[LDA] P in Si(001) at −2% strain under Te at Δμ = −0.35 eV: surface energy = 0.685 J/m², mean surface stress = -1.17 N/m, distance to a phase boundary = 0.65 eV, segregation energy = -0.144 eV